DFT results

| compound | space group | method | unscreened plasma energy of free electrons [eV] | least unscreened plasma energy over polarisations [eV] | lowest plasmon [eV] | plasmonic quality −ε1/ε2 at 633 nm | sunlight absorbed by an opaque piece [%] | daylight through a 10 nm film [%] |
|---|---|---|---|---|---|---|---|---|
| Ca2Pd4SbSn3 | P-4m2 | DFT (r2SCAN) | 4.73 | 2.79 | 11.88 | 0.99 | 33 | 46 |